formula, symmetry, functional, calculated VBM–CBM gap [eV]
Y2GaHf3N3, C2/m, r2SCAN meta-GGA, 0.0